Computed values

Within transition-state theory on r²SCAN+rVV10, the reaction WCl5 → WCl4* + Cl* at a full inhibitor layer of bis(dimethylamino)dimethylsilane (bound by SiMe2(NMe2)2 → SiC4H12N* + C2H6N*; 1.1 per nm²), less one molecule per cell, on bare TiN(100) surface (1.78 nm² cell, gas at 10 Pa) (remark: not checked against measurements; its electronic state is in doubt; the product can fall back, so it assumes a further step that takes 1 s; with estimated vibrations) is found to have a base-10 logarithm of the per-site net rate in s⁻¹ at 250 °C, assuming no competing reactions of 0.4, a base-10 logarithm of the per-site net rate in s⁻¹ at 400 °C, assuming no competing reactions of 0.5 and a base-10 logarithm of the per-site net rate in s⁻¹ at 550 °C, assuming no competing reactions of 0.6.
an isolated neutral Ne–In atom pair (lowest electronic state found, relative to the separate atoms) was studied in scalar-relativistic ωB97M-V (remark: not checked against measurements), where its two-body interaction energy at 3 Å separation equals 0.018 eV.
Within DFT-HSE06, an N dangling bond (backed by two Si) near the interface of Si2N2O on Si(001) (0.9 Å into the amorphous Si2N2O from interface 1, total charge 0, reaction: N• + H2 → N-H + H) (remark: one path at one site in one model; the dangling bond's spin starts on another atom; the released atom ends up bonded, not free; an end point may not be fully relaxed; more than one step, with one saddle converged; not checked against measurements) is found to have a forward energy barrier of 0.97 eV.
Within LAK on r²SCAN geometries, an O atom (bonded to 3 In and 1 Zn; 2.91 Å from the defect) at interstitial H (charge +1; as a hydroxyl; nearest metals Zn at 2.3 Å, Zn at 2.6 Å, Zn at 2.7 Å, In at 2.8 Å and In at 2.8 Å) in amorphous 4:2:3 indium-gallium-zinc oxide (remark: such values missed their lab check; a learned potential made the glass) is found to have a C_Q(¹⁷O) of 1.55 MHz.
the gas-phase insertion Pt(CH3)3Cp + SiH2 → Pt(SiH2CH3)(CH3)2Cp was studied in PBE0-D3(BJ)//ωB97X-D3(BJ) (remark: the same calculation in ωB97M-V missed its lab check on activation energies), where its enthalpy of activation at 298 K (singlet pathway, from separated reactants) equals -19.4 kJ/mol.
The etch step (*Ge)SiF3 + HF(g) → *GeH + SiF4(g) (HF breaking the last Si-Ge back bond; once the site has reacted with 2 HF) on Si0.5Ge0.5(100)-(2×1), with one H on each dimer atom (at a site where one Si atom starts bonded to F at 1.58, F at 1.59, F at 1.59, Ge at 2.37 Å, 1.22 nm² cell) was studied in RPBE//r²SCAN+rVV10 (remark: not checked against measurements; one random arrangement of the alloy), where its energy of adsorption before the reaction step (negative if bound) equals -0.01 eV, its E_rxn, isolated reactants to isolated products equals -1.60 eV, its E(adsorbed products) − E(separated reactants) equals -1.36 eV and its desorption energy of the product molecule equals -0.24 eV.
Within HSE06 on r²SCAN+rVV10 geometries, an unsupported (101) nanosheet comprising 3 cationic layers of t-Hf₀.₅Zr₀.₅O₂ (P42/nmc) (indexed on a 3.6 × 3.6 × 5.2 Å cell, Hf and Zr in alternate planes, in-plane lattice relaxed, with areas as cut, bare) (remark: not checked against measurements; the film left that phase as it relaxed, and what it became depends on the search; the k-mesh can miss a band edge) is found to have a VBM depth below the mean vacuum level of the two faces of 8.30 eV, an E_vac − E_CBM averaged over both faces of 2.78 eV and a calculated VBM–CBM gap (counting any surface states) of 5.52 eV.
the seventh intermediate in the aqueous cleavage of the Si-N bond of Si(NH2)2F-NHSiH3 (a cluster model of silicon nitride) by water (helped by H3PO4) (3 further explicit waters, etchant at 1 mol/L, associative path; at this point: adduct) was studied in ωB97M-V/SMD//B3LYP-D4, where its Si-N WBO (bond to leaving group) equals 0.45, its IAO net charge q(Si) of the central atom equals 1.81 e and its intrinsic atomic orbital (IAO) charge of the departing nitrogen equals -0.93 e.
Within HSE06 on r²SCAN geometries, an O atom (bonded to 1 Ga and 3 Zn; 2.89 Å from the defect) at an O vacancy (charge 0; the missing O was bonded to 2 Ga and 1 Zn; nearest metals Ga at 1.5 Å, Ga at 1.6 Å, Zn at 2.0 Å, Zn at 2.7 Å and Zn at 3.6 Å) in amorphous gallium zinc oxide with an atomic Ga:Zn ratio of 1:2 (remark: such values missed their lab check; a learned potential made the glass) is found to have a C_Q(¹⁷O) of 1.91 MHz.
Within ωB97M-V/SMD//B3LYP-D4, HF₂⁻ attack on Si(GeH₃)₃–H (molecular model of SiGe) in water with rupture of the Si–H bond (3 further explicit waters, etchant at 1 mol/L, associative path) (remark: this method missed its lab check) is found to have a largest free energy barrier at 25 °C measured from the reactants or any preceding minimum of 89.8 kJ/mol, a per-bond log10 TST rate (rate in s⁻¹) for 1 M etchant at T = 25 °C of -2.9 and a log k_2 (Eyring, per bond, k_2 in M⁻¹ s⁻¹, 25 °C, infinite dilution) of -2.9.
Within ωB97M-V without VV10//ωB97X-D3(BJ), gaseous InF(OH)2 (name: fluorodihydroxoindium) is found to have a permanent dipole moment (PDM) of 0.11 D.
Within HSE06 (partly with r²SCAN force constants) + T-matrix and Boltzmann transport, substitutional zirconium on the gallium site in α-Ga₂O₃ (charge +1, no free-carrier scattering, 1e20 defects/cm³, averaged over directions) (remark: the same calculation in r2SCAN missed its lab check on dopants that give free carriers; the defect's scattering is probably a little low) is found to have a thermal conductivity (lattice part, 200 K) of 22.4 W/mK, a thermal conductivity (lattice part, 400 K) of 10.1 W/mK and a thermal conductivity (lattice part, 600 K) of 6.71 W/mK.
In–O bond cleavage in the indium silicate cluster model [In(OH)₃–OSi(OH)₃]⁻ by aqueous HF (3 further explicit waters, etchant at 1 mol/L, a path on which the metal first binds the new group) was studied in ωB97M-V/C-PCM//B3LYP-D4 (remark: this method missed its lab check; includes the metal's uptake of water; the metal may hold too few waters; forms with a further bridge, which can be much lower, were left out), where its Gibbs free energy of the product complex relative to the separated reactants at 25 °C equals -17.7 kJ/mol.
Within DFT-r2SCAN, polar orthorhombic (Pca21) ZrO₂ with Ca on 3.12% of the cation sites and compensating vacancies on 1.56% of the O sites ((111) film at +2% biaxial strain, one quasi-random Zr31CaO63 cell, lowest unconstrained path found for polarization reversal in 32 formula units) (remark: not checked against measurements) is found to have a ferroelectric switching energy barrier of 13.6 meV per formula unit.
Within ωB97X-D3(BJ), gaseous InCl2(NMe2) (name: dichloro(dimethylamido)indium) is found to have a zero-point vibrational energy of 2.298 eV.
Ge-doped polar orthorhombic Hf₀.₅Zr₀.₅O₂ (Pca2₁) with Ge on 6.25% of cation sites ((111) film at +1% biaxial strain, one quasi-random Hf15Zr15Ge2O64 cell, single domain, axis 1 the long one and 3 along the polarization as counted from fluorite) was studied in DFT-r2SCAN (remark: not checked against measurements), where its clamped-film piezoelectric coefficient d33,f along the film normal equals -3.74 pm/V.
Within DFT-PBEsol, V_Ru at the Al-terminated (001) surface of Os₂Al₃-type Ru₂Al₃ (ideal cut, lowest-energy termination) (remark: not checked against measurements; uses lower magnetic states in which it wasn't relaxed) is found to have an effective formation energy for the stoichiometric composition of the bulk at 300 °C, relative to that bulk of 1.54 eV.
Within r²SCAN+rVV10 with PBEsol's Born charges and ε∞, perovskite SrTiO3 with 1 Ba for Sr in 4 formula units ((001) film clamped to the lattice of SrRuO3, space group Pm, pseudocubic axes a ≤ b, single domain at 0 K and fixed strain) (remark: this method missed its lab check; for one orientation of the dopants; seems to include a switch that may be irreversible; the cell is polar, so this may be a frozen ferroelectric's response; r2SCAN+rVV10 missed a lab check of how strain shifts anatase's soft mode; omits the quantum motion that keeps real SrTiO3 non-polar) is found to have an induced OOP polarization at 1 MV/cm (dielectrically softer sense) of 45.99 μC/cm2 and a stored energy density at an out-of-plane field of 1 MV/cm in the softer direction of 2.71 J/cm³.
the gas-phase dissociative electron attachment e⁻ + SnEtCl → SnCl⁻ + C2H5 was studied in PBE0-D3(BJ)//ωB97X-D3(BJ) (remark: not checked against measurements), where its reaction threshold energy from thermochemistry at 0 K equals 0.71 eV.
the ligand redistribution Ir(CH₂CHCH₂)(CO)₃(g) + BH₃(g) → IrH(CO)₃(g) + BH₂CH₂CHCH₂(g) was studied in ωB97M-V//ωB97X-D3(BJ), where its Eckart κ(T) for the highest transition state at T = 100 °C equals 1, its Eckart κ(T) for the highest transition state at T = 200 °C equals 1, its Eckart κ(T) for the highest transition state at T = 300 °C equals 1 and its Eckart κ(T) for the highest transition state at T = 400 °C equals 1.
Within transition-state theory on r²SCAN+rVV10, the reaction [C4H9S]* + Ru(tmm)(CO)3 → [C4H9S]Ru(tmm)(CO)2* + CO (Ru(tmm)(CO)3 = tricarbonyl(trimethylenemethane)ruthenium) at a full inhibitor layer of butanethiol (bound by BuSH + OH* → C4H9S* + H2O; 3.1 per nm²) on a-Ta₂O₅ with an OH site density of 4.7 sites/nm² (1.27 nm² cell, gas at 10 Pa) (remark: not checked against measurements; an unconfirmed saddle; one patch of a glass that a learned potential made; the slab has a lower form; with estimated vibrations) is found to have a base-10 logarithm of the per-site net rate in s⁻¹ at 150 °C, assuming no competing reactions of -16.4, a base-10 logarithm of the per-site net rate in s⁻¹ at 250 °C, assuming no competing reactions of -13.5 and a base-10 logarithm of the per-site net rate in s⁻¹ at 350 °C, assuming no competing reactions of -11.5.
Within harmonic transition-state theory on r²SCAN+rVV10//rev-vdW-DF2, scission of a ring bond in cyclo[CCHCHCHCH]*, yielding CHCHCHCHC*, on Ru(10-15) (remark: the same calculation in rev-vdW-DF2 missed its lab check on barriers) is found to have a lg(k_fwd/s⁻¹) at 200 °C of 5.0, a lg(k_fwd/s⁻¹) at 300 °C of 6.3, a lg(k_fwd/s⁻¹) at 400 °C of 7.3 and a log₁₀ of the backward rate constant k_b (s⁻¹) at 300 °C of 4.2.
Within rev-vdW-DF2, SiHI₂ on Si-terminated C54-TiSi₂(111) is found to have a Bader charge on the adsorbate (net) of -0.40 e, a change in work function due to adsorption of one adsorbate per 1.36 nm² of 0.33 eV and a highest harmonic wavenumber of the adsorbate of 2076 cm-1.
Within ωB97M-V//ωB97X-D3(BJ), the gas-phase dissociation PH2Cl⁻ → PHCl⁻ + H (remark: not checked against measurements) is found to have an energy of dissociation at 0 K of 2.43 eV.
Within DFT (LDA), wurtzite-type AlN with gadolinium substituted on 16.7% of the cation sites ((0001) film at -2% biaxial strain, one quasi-random Al40Gd8N48 cell, uniform polarization reversal through the layered hexagonal structure) (remark: not checked against measurements) is found to have a ferroelectric switching energy barrier of 536.7 meV per formula unit and an end-point energy difference of the switching path (final minus initial) at fixed dopant arrangement of 8.6 meV per formula unit.
Within r²SCAN+rVV10, wurtzite-type AlN with lutetium substituted on 8.33% of the cation sites ((0001) film at -2% biaxial strain, one quasi-random Al44Lu4N48 cell) (remark: this method missed its lab check) is found to have a piezoelectric coupling coefficient k_t^2 of 4.9 %.
gaseous BrF (name: bromine monofluoride) was studied in binary-encounter-Bethe (BEB) theory on Hartree-Fock orbitals with an ωB97M-V threshold (remark: not checked against measurements), where its peak electron-impact total ionization cross section (TICS) equals 4.71 Å² and its electron energy at which the ionization cross section peaks equals 80 eV.
Within r²SCAN+rVV10, a bilayer of WSSe (Se-W-S from the bottom) on WSe2 sliding from AbA BaB to AbA CbC stacking (sites lettered from the bottom, anions in capitals, strained to a common lattice) (remark: not checked against measurements) is found to have an E_b per unit area between layers stacked AbA BaB of 22.06 meV/Å^2, a barrier height ΔE for sliding out of the AbA BaB registry of 27.07 meV per unit cell, an areal energy barrier for lateral sliding out of the AbA BaB stacking order of 2.927 meV/Å^2, a sliding barrier height (initial stacking AbA CbC) of 2.57 meV per unit cell and a peak interfacial shear stress for layers sliding out of the AbA BaB configuration of 597 MPa.
Within r²SCAN+rVV10, the etch step (*O)Si(OH)3 + H3PO4(g) → *OH + Si(OH)3(OPO(OH)2)(g) (H3PO4 breaking the last Si-O back bond; once the site has reacted with 2 H2O) on SiO₂(101) surface in the α-cristobalite phase with a silanol number of 4.9 OH/nm² (single silanols) (1.63 nm² cell) (remark: this method missed its lab check on barriers; a better way to the gas may need less) is found to have a maximum energy increase from any state to any later state along the reaction path, counting desorption of 1.94 eV.
Within r²SCAN with spin–orbit coupling + Boltzmann transport with a constant mean free path, Pt₃Ta (P2₁/m) (r2SCAN structure, axes a < b < c) (remark: not checked against measurements) is found to have a transverse Lorentz-force magnetoresistance Δρ/ρ (mean over three axes, B × MFP = 100 T nm) of 1.4 %, a transverse Lorentz-force magnetoresistance Δρ/ρ (mean over three axes, B × MFP = 1000 T nm) of 42 %, an orbital Δρ/ρ (B ∥ I, three-axis average, Bℓ = 100 T nm) of 0.66 % and an orbital Δρ/ρ (B ∥ I, three-axis average, Bℓ = 1000 T nm) of 19 %.
Ni(CH₃C(O)CC(CH₃)O)* on Al/Ni-terminated NiAl(110) was studied in rev-vdW-DF2, where its shortest nickel-nickel bond from adsorbate to surface equals 2.30 Å, its d_min(Ni–Al), adsorbate Ni to surface Al equals 2.33 Å, its d_min(O–Al), adsorbate O to surface Al equals 1.86 Å, its d_min(C–Ni), adsorbate C to surface Ni equals 2.03 Å, its longest C-C bond length in the adsorbate equals 1.50 Å and its maximum C-O bond length within the adsorbate equals 1.34 Å.
an unsupported (100) nanosheet comprising 8 cationic layers of t-HfO₂ (P42/nmc) (indexed on a 3.6 × 3.6 × 5.2 Å cell, in-plane lattice relaxed, with areas as cut, bare) was studied in one-shot HSE06 on r²SCAN+rVV10 orbitals and geometries (remark: not checked against measurements; the film left that phase as it relaxed, and what it became depends on the search), where its surface excess energy per unit area relative to the parent crystal, averaged over both sides equals 0.690 J m-2 and its total energy relative to the bulk m-phase (P21/c) equals 353.3 meV per cation.